DFT results

## Ba₃SrH₆N₂Se₁₂ [P6̄, no. 174], selenium-site sulfur (2-fold site), 1 out of 12
r2SCAN results
lattice parameter a: 8.530 Å
c-axis length: 9.101 Å
mean distance between the dopant and the closest atom: 1.653 Å
relative change in volume per atom: -0.708 %